Simulation summary

Task: estimate the PBEsol result for the band of the antisymmetric deformation of CH3 bonded to O (6 modes per cell) at the reacting site after the step O-H* + Si(nPr)(OMe)3 → O-Si(OMe)3* + C3H8 on α-cristobalite SiO₂(101) surface with 4.9 single silanol groups per nm² (slab model with a cell area of 1.6 nm²) (remark: not checked against measurements; the product may have lower forms).
Answer: infrared band strength per cell for out-of-plane polarisation 13 km/mol